* GaAu (space group P-6m2): N12 lowest optical phonon at the zone centre (negative if imaginary) 129.9 cm⁻¹